Computed values

We ran r2SCAN+rVV10 on AuCu7 [#225] and found that its calculated energy band gap is 0.0 eV.
When TiTe3 [P21/m] is calculated with optB86b-vdW, the average volume per atom is 27 A^3/atom.
When Al2CdGeN4(010) [#31] is calculated with r²SCAN, the surface formation energy is 1.7 J m-2.
We ran r2SCAN, against HSE06's band edges on S in an interstitial position in SiC2N4 [#224] and found that its donor CTL below the CB minimum is 4.31 eV, its defect acceptor level above the valence band edge is 2.66 eV and its ionization energy of the deepest defect level, measured from the nearer band edge is 2.66 eV.
When CaLaAlO4 [I4mm] is calculated with HSE06, the calculated direct band gap is 4.93 eV.
We ran r2SCAN+rVV10 on SnSc2Se4 [#227] and found that its total magnetic moment per atom is 0.0 Bohr magnetons per atom.
When UFeGa [Amm2] is calculated with r²SCAN, the minimum anti-site pair energy is 0.60 eV.
When ZrHf2C2 [#166] is calculated with r²SCAN, the shear elastic modulus is 71 GPa and the Young's modulus of elasticity is 186 GPa.
When cubic spinel In2CdO4 is calculated with G0W0 with spin-orbit coupling, the calculated energy band gap is 2.8 eV.
When the (21-30) surface of ZrTiAl [P63/mmc] is calculated with r²SCAN, the surface formation energy is 2.1 J m-2.
When Ti2CN(10-14) [#166] is calculated with r²SCAN, the r2SCAN-calculated hydrogen adsorption energy ΔE_H is 0.09 eV, the r2SCAN-calculated nitrogen adsorption energy ΔE_N is 0.16 eV and the r2SCAN adsorption energy of H relative to that of N is -0.076 eV.
When Rh6NbTi5 [#71] is calculated with r²SCAN, the bulk elastic modulus is 212 GPa.
When Ga7BiAg8O16 [#1] is calculated with r2SCANh, the total magnetic moment per atom is 0.0 Bohr magnetons per atom.
When Zr36B [P-3m1] (no spin) is calculated with r²SCAN, the average volume per atom is 23 A^3/atom.
When AlNbIr2(331) [#225] is calculated with r²SCAN (remark: perhaps lowered by a distortion), the surface formation energy is 1.4 J m-2.
We ran r2SCAN+rVV10 on RbGdPdO3 [C2/m] and found that its crystal density is 7.01 g/cm3, its formation energy ΔEcp relative to the most competing phases is -1 meV/atom and its cohesive energy (E_coh) is 5.20 eV/atom.
When Mg4Bi2O9 [#165] is calculated with r2SCAN+rVV10, the formation energy per atom is -2.1 eV/atom.
We ran r2SCAN, harmonic on SnRhTb [#189] and found that its softest optical mode frequency at the Γ point (r2SCAN, negative for an unstable mode) is 81 cm⁻¹, its highest zone-centre mode frequency from r²SCAN, neglecting LO–TO splitting is 186 cm⁻¹, its lowest phonon frequency at cell-doubling wave vectors from r2SCAN (negative values denote imaginary modes) is 47 cm⁻¹, its r2SCAN most negative phonon frequency (0 if no imaginary modes) is 0 cm⁻¹, its maximum phonon frequency (r2SCAN) is 199 cm⁻¹ and its mode-averaged phonon frequency ω_avg from the r2SCAN meta-GGA is 115 cm⁻¹.
When AlGaAg2S4 [#82] is calculated with HSE06, the total magnetic moment per atom is 0.0 Bohr magnetons per atom.
We ran r2SCAN+rVV10, with faces that a learned potential relaxed and DFT didn't on YGd3O6 [#148] and found that its 5 nm particle formation energy from slabs optimized with a machine learning potential rather than DFT is -3.623 eV/atom.
We ran r²SCAN on Sc3Se(023) [#63] and found that its surface formation energy is 1.1 J m-2.
We ran r²SCAN on SnGa4Sb2Te [#82] and found that its calculated direct band gap is 0.29 eV.
We ran BEEF-vdW, on RPBE's structures on the (111) surface of Pd6CuTe [Fm-3m] (slab: large) and found that its C adsorption energy (BEEF-vdW) is 2.33 eV, its E_ads of CH3 (BEEF-vdW) is 0.78 eV and its BEEF-vdW adsorption energy difference E_ads(C) − E_ads(CH3) is 1.55 eV.
We ran r2SCAN+rVV10 on Al2Ag2TeSe3(11-1) [#5] and found that its surface formation energy is 0.5 J m-2.